Calculated properties

| Formula | Space group | System | Functional | Calculated electronic band gap [eV] | experiment |
|---|---|---|---|---|---|
| barium metatitanate | No. 38 | ε_biax = +3.6% in the (001) plane | HSEsol | 3.5 | unstrained BaTiO3 (perovskite): band gap 3.4 eV (thermal gap (electron-hole ionisation enthalpy), extrapolated to 0 K) |